Computed values

Task: estimate the non-SCC DFTB+LJ (tight binding) result for the (10-10) surface of w-BN (4.4 Å thick film).
Answer: theoretical band gap 3.80 eV
In experiments on bulk BN (hexagonal, P63/mmc), the band gap is 5.9 eV.

Q: What does GGA-PBE give for the (1 0 0) surface of orthorhombic Ga3PAs2 (space group Imm2) (5.9 Å thick film)?
A: The electron affinity χ is 4.86 eV.

Q: What does HSE06 hybrid DFT give for monoclinic ordered AsSbSe1.5Te1.5 (space group Cm) (remark: doubtful: the step to a band edge, which was taken from another method's bands, may not hold here)?
A: The theoretical band gap is 0.38 eV.

Task: estimate the PBE+D3(BJ) result for a 2D sheet of 1T-PtSe2 (N = 4 layers).
Answer: cleavage energy E_cl 0.73 J/m²

Task: estimate the GGA-PBEsol result for the (10-10) surface of trigonal Pb3SeTe2 (space group P-3m1) (3.9 Å thick film) (remark: doubtful: the gap is so narrow that the bands may be crossed or inverted).
Answer: theoretical min. direct gap 0.226 eV

Task: estimate the MACE-MPA-0 (machine-learned potential) result for a neutral O vacancy (site 2 of 6) in HfZr3O8 (space group Amm2) (24-atom cell, from the pure elements).
Answer: ΔE_f 5.68 eV

Q: What does PBE+D3(BJ) give for gamma-GaSe (space group R3m)?
A: The enthalpy of formation is -0.56 eV per atom.
Experimentally, GaSe (phase not stated) has a formation enthalpy of -161.2 kJ/mol.

Q: What does PET-OMat-S (machine-learned potential) give for the (1 0 0) surface of rutile VO2 (6.8 Å thick film)?
A: The surface energy σ is 1.04 J/m².

Task: estimate the GGA-PBEsol result for a (11-20) surface slab of AlYO3 (about 8 Å thick, orientation given in the ordered crystal's axes, with sulfur in place of the outermost oxygen).
Answer: electron affinity χ 4.36 eV

Q: What does HSEsol give for a (001) surface slab of ThGe2 (thickness ~10 Å, Sc replacing the outermost Th atoms)?
A: The theoretical band gap is 0.00 eV.

Q: What does GGA-PBE give for the (0 0 1) surface of B20 AlPt (space group P2_13) (4.9 Å thick film)?
A: The electron work function is 4.69 eV.

Task: estimate the GGA-PBEsol result for monoclinic Al6As3SbP2 (space group Cm).
Answer: volume per atom 23.0 Å^3/atom